r²SCAN run on amorphous In-Ga-Zn oxide (In:Ga:Zn = 4:1:1), O atom (bonded to 3 In and 1 Zn; 3.99 Å from the defect) at interstitial H (charge -1; as a hydroxyl; nearest metals In at 2.4 Å, Ga at 2.5 Å, In at 2.5 Å, In at 2.6 Å and Zn at 2.7 Å) (remark: not checked against measurements; a learned potential made the glass; it may ionize in a larger cell; metals trap two of the electrons, and in HSE06 such forms are almost never as stable as charge +1; includes a lasting rearrangement of the glass; without the cell's charged background, about 0.2 eV higher per unit of positive charge; with the core hole its sign may differ) finished: initial-state oxygen 1s core-electron binding energy minus its mean value in the film without defects = 0.78 eV, initial-state contribution to the O 1s binding energy shift, referenced to the same atom with no defect present = 0.16 eV
r²SCAN run on a-Ga₂O₃, O atom (neighbours Ga at 1.84 Å (which has 4 O), Ga at 1.86 Å (4 O), Ga at 1.89 Å (4 O); 3.93 Å from the defect) at an O vacancy holding one H (charge 0; as H on metal; the missing O was bonded to 3 Ga; nearest metals Ga at 1.5 Å, Ga at 2.0 Å, Ga at 3.0 Å, Ga at 3.2 Å and Ga at 3.3 Å) (remark: not checked against measurements; a learned potential made the glass; this form is never the stable one in HSE06) finished: one-third of the trace of the ¹⁷O hyperfine tensor = -81.0 MHz, smallest-magnitude principal component of the oxygen-17 hyperfine interaction = -67.0 MHz, intermediate-magnitude principal value of the ¹⁷O hyperfine tensor = -67.0 MHz, principal ¹⁷O HFCC (largest in magnitude) = -110 MHz
r²SCAN run on amorphous InGaZnO4 (cooled at 270 K/ps), Ga atom (neighbours O at 1.87, 1.87 and 1.87 Å; H at 1.53 Å; nearest metal Zn at 3.02 Å; 1.53 Å from the defect) at an O vacancy with one H 4.6 Å away (charge +1; as H on metal; the missing O was bonded to 1 In and 3 Zn; the metals nearest to the vacant site are Zn at 1.9 Å, Zn at 2.3 Å, In at 2.6 Å, Zn at 2.9 Å and Ga at 3.2 Å) (remark: such values missed their lab check; a learned potential made the glass; includes a lasting rearrangement of the glass) finished: quadrupole interaction constant C_Q of the ⁷¹Ga nucleus = -29.2 MHz, quadrupole asymmetry parameter η = 0.16
PBEsol on r²SCAN geometries run on IrO₂ (P4₂/mnm, no. 136), Mo_{Ir}, Δμi ≤ 0 and vacancy E_f ≥ 0 as the only bounds on the rich limits, no limits from other compounds (remark: not checked against measurements) finished: defect formation energy of dissolved Mo, Ir-rich chemical potentials, bulk Mo reference = -3.01 eV, defect formation energy of dissolved Mo, O-rich chemical potentials, bulk Mo reference = -5.66 eV
r²SCAN run on quartz-type GeO₂, B_{Ge}, charge -1, C2 symmetry, local vibrational mode: the 2nd highest of 4, in a phonon gap finished: KE(defect B)/KE(mode) = 0.38, fraction of the mode's kinetic energy on one O atom 1.47 Å from the defect B atom = 0.13, fraction of the mode's kinetic energy on one O atom 1.48 Å from the defect B atom = 0.13, mode kinetic energy fraction on O at 1.49 Å from the defect B atom (higher value of 2 such neighbors) = 0.10, fraction of the mode's kinetic energy on an O atom 1.49 Å from the defect's B (smaller fraction of 2 such atoms) = 0.09, inclination to the c axis of the motion of the boron atom in the defect = 14 °
B3LYP-D4/C-PCM run on TS2 (WO₂(OH)-OWO₂OH + H₃PO₄, W–O cleavage, WO₃ cluster model, aq.), 2 further explicit waters, etchant at 1 mol/L, a path on which the metal first binds the new group; at this point: W-O breaks finished: distance between the central W and the leaving O = 3.029 Å, magnitude of the imaginary wavenumber = 72 cm⁻¹
HISS run on H interstitial near the amorphous Al₂O₃/bixbyite In₂O₃(001) interface, bixbyite In₂O₃, 2.6 Å from interface 2, O CN = 1 at q = +1, In CN = 1 at q = -1 (remark: one site in one model; the same calculation in HSE06 missed its lab check) finished: effective correlation energy U_eff at charge state 0 = -3.44 eV
r²SCAN run on interstitial O in amorphous In2O3, at a site where it rests at charge 0 as a peroxide ion, with O bonded to In at 2.21 Å, In at 2.42 Å, and O bonded to In at 2.25 Å, In at 2.32 Å, In at 2.56 Å (remark: a learned potential made the glass; not checked against measurements, and a related check on crystals missed; a single hole may be bound too weakly; one site in one model) finished: (0/-) CTL below the CBM = 0.74 eV, (-/2-) CTL below the CBM = 0.73 eV, (0/-) CTL above the VBM = 0.18 eV, (-/2-) CTL above the VBM = 0.19 eV
HSE06 run on 4H-SiC, (Be_{Si} + B_{Si}) complex, most stable geometry for each charge state (remark: not checked against measurements) finished: lowest eigenvalue of the elastic dipole tensor in charge state 0 (positive for lattice expansion) = -15.2 eV, second-largest principal component of the elastic dipole tensor for charge state 0 (positive if the defect expands the lattice) = -7.8 eV, elastic dipole tensor, max. principal value (q = 0, > 0 for expansion) = -2.4 eV
LAK on r²SCAN geometries run on amorphous InZnO_x (In/Zn = 2/1), O atom (bonded to 2 In and 2 Zn; 3.86 Å from the defect) at interstitial H (charge +1; as a hydroxyl; nearest metals Zn at 2.4 Å, In at 2.6 Å, In at 2.8 Å, In at 2.9 Å and In at 3.0 Å) (remark: such values missed their lab check; a learned potential made the glass; the structure isn't a minimum in HSE06; the sign means little, as η is near 1) finished: ¹⁷O quadrupole coupling constant (C_Q) = -2.22 MHz
PBEsol on HSE06 geometries run on wurtzite AlN (P6₃mc, no. 186), (Va_{N} + Ga_{Al}) complex, charge 0, spin 1/2, about C1 symmetry, nucleus: N with 3 Al at 1.86 to 1.88 Å and 1 Ga at 1.97 Å, 1.97 Å from the atom with the most spin finished: isotropic ¹⁴N hfcc = 18.1 MHz, dipolar hyperfine coupling T of ¹⁴N (A∥ = A_iso + 2T) = 2.27 MHz, CQ(¹⁴N) = 1.08 MHz, Voronoi spin population of the atom = 0.050 electrons
HSE06 on r²SCAN geometries run on amorphous In-Ga-Zn-O (In:Ga:Zn = 2:1:2), O atom (bonded to 1 In, 1 Ga and 1 Zn at 1.80 to 2.10 Å), no defects, quench #6 (remark: such values missed their lab check; a learned potential made the glass) finished: ¹⁷O quadrupole coupling constant (C_Q) = 4.88 MHz
DD-r²SCAN run on beta-Si₃N₄ (P6₃/m, no. 176), (Hᵢ + Si_{N}) complex, N site type: 3 × Si at mean 1.74 Å, spin polarization 1 μB at q = -1 and 0 μB at q = -2, metastable minimum used for q = -1 (remark: one charge is never the lowest (negative U); the pair isn't bound at some charges; such barriers missed their lab check, and real ones can be far lower) finished: classical barrier to electron trapping by the defect in charge state -1, from configuration-coordinate curves = 0.37 eV, Marcus barrier for electron capture in charge state -1 = 0.49 eV, activation barrier for capture of a hole at charge -2, Marcus model = 1.48 eV
r²SCAN run on Mo (bcc) sigma-5 (310)[001] symmetric tilt boundary containing Be, solute in its most stable interstitial site, area per solute 0.78 nm² (remark: this method missed its lab check) finished: dopant or impurity segregation energy, bulk Mo substitutional site as zero (negative if trapped) = -1.16 eV
ωB97M-V//r²SCAN+rVV10 run on HNMe2 adsorbed on bare α-Al2O3(1-102), coverage 0.82 per nm², intact finished: Ead (negative values indicate attraction to the surface) = -2.05 eV
PBEsol ΔSCF on r²SCAN+rVV10 geometries run on hydroxyl-covered monoclinic ZrO₂(1̄11) with a bridging OH density of 4.5 × 10¹⁴ cm⁻², Cl atom (bonded to Si) of intact adsorbed SiHCl3, adsorbate coverage of 0.75 per nm² (remark: not checked against measurements; at best metastable, as a reacted form is lower; a bond of the surface opens) finished: Cl 2p3/2 core-level shift (CLS) from the line of Cl bound to Si in gas-phase SiHCl₃ = -3.40 eV
optB88-vdW//rev-vdW-DF2 run on Al(C₂H₅)Br adsorbed on Al-terminated D023-ZrAl₃(110) (remark: the same calculation in rev-vdW-DF2 missed its lab check) finished: formation energy w.r.t. Al(s) + HBr(g) + CH₄(g) + H₂(g) = -1.14 eV
ωB97M-V/SMD//B3LYP-D4 run on the intermediate in the aqueous cleavage of the Ge-Si bond of Ge(SiH3)(OH)2-SiH3 (a cluster model of SiGe) by water, 2 further explicit waters, in pure water, direct path with no adduct; at this point: with the bond broken and a new group on the center finished: partial charge on the central Ge from IAO population analysis = 1.33 e, intrinsic atomic orbital (IAO) charge of the departing silicon = -0.28 e
HSE06 run on complex of hydrogen with silicon-site gold close to where SiO₂ meets (001)-oriented Si, 3.6 angstroms inside the silicon from interface 1 (remark: one site in one model; not checked against measurements) finished: BE relative to gas-phase atomic H (EC − EF = 0 in Si, positive = favorable binding) = 2.12 eV
PBE0-D3(BJ)/SMD//B3LYP-D4 run on aqueous cleavage of the Ge-Ge bond of Ge(OGeH3)2(GeH3)-GeH3 (a cluster model of germanium under its native oxide) by F⁻, 3 additional explicit water molecules, 1 M etchant, direct pathway without adduct formation (remark: this method missed its lab check; no saddle was found, so a constrained structure stands in for it; in ωB97M-V/SMD it lies below a neighboring minimum, so is no barrier from that side) finished: G(TS2) − ΣG(isolated reactants) for the Ge–O bond-forming step at 25 °C = 118.2 kJ mol⁻¹
rev-vdW-DF2//r²SCAN+rVV10 run on Ge(110), with one H on each top Ge atom, after replacing 8.8 H per nm² by Cl, removal of one surface atom as GeCl2(g), 1.36 nm² cell (remark: not checked against measurements; an upper bound) finished: energy required for removal at the least strongly held site found, any ligands being taken from the surface = 1.06 eV
LDA run on perovskite polymorph of PbTiO₃, (111) film, -2% equibiaxial in-plane strain, Cm phase, pseudocubic axes labelled so that a ≤ b ≤ c, single-domain at 0 K and fixed strain (remark: the same calculation in r2SCAN+rVV10 missed its lab check; functionals give different space groups; the cell is polar, so this may be a frozen ferroelectric's response; one mode may be slightly unstable) finished: out-of-plane dielectric constant between fields of ±1 MV/cm = 50.6, out-of-plane induced polarization at 1 MV/cm (stiffer sense) = 4.00 μC/cm², energy stored per unit volume at a through-thickness field of 1 MV/cm of the stiffer polarity = 1.93 J/cm³
HSE06 on r²SCAN geometries run on amorphous InZnO_x (In/Zn = 1/2), In atom (bonded to 6 O at 2.12 to 2.22 Å), no defects, quench #7 (remark: such values missed their lab check, which had only other elements; a learned potential made the glass) finished: C_Q (e²qQ/h) of ¹¹⁵In = -175 MHz
BEEF-vdW on rev-vdW-DF2 geometries run on pristine (110) facet of Nb, ordered monolayer of the phosphonic acid C12H27O3P (R-PO(OH)2 → RPO3H* + ½ H2, R = dodecyl), surface density 3.72 molecules per nm², 2 in each cell (remark: this kind of calculation missed its lab check; such changes were mostly too negative) finished: overlayer-induced change in work function ΔW = -1.91 eV